Compound, Symmetry, System, Functional, Ionization potential [eV]
tetragonal Br1 Cl1 Ti1(101) slab, No. 129, film thickness 10.8 Å, DFT-LDA, 4.3
monoclinic ordered Sn0.5Ge0.5O2(001) slab, No. 13, film thickness 10.1 Å, HSE06 hybrid DFT, 8.6